Task: estimate the transition-state theory on rev-vdW-DF2//r2SCAN+rVV10 result for HfCl4 adsorbed on a full inhibitor layer of bis(dimethylamino)dimethylsilane (bound by SiMe2(NMe2)2 → SiC6H17N2* + ½ H2; 2.0 per nm²) on bare (110) face of molybdenum (cell footprint 1.54 nm², gas pressure set to 10 Pa) (remark: not checked against measurements; it binds more strongly between the inhibitors; rates may be too high at low temperature; with estimated vibrations).
Answer: log₁₀ of the equilibrium fractional surface coverage of the undissociated molecule at 250 °C, reactions excluded -9.2

Q: What does transition-state theory on rev-vdW-DF2//r2SCAN+rVV10 give for methoxo(methyl)bis(methylcyclopentadienyl)hafnium adsorbed on a full inhibitor layer of pyridine (bound by pyridine → pyridine*; 2.5 per nm²) on bare (0001) face of ruthenium (cell footprint 1.57 nm², gas pressure set to 10 Pa) (remark: not checked against measurements; with estimated vibrations)?
A: The log₁₀ of the equilibrium fractional surface coverage of the undissociated molecule at 250 °C, reactions excluded is -8.5.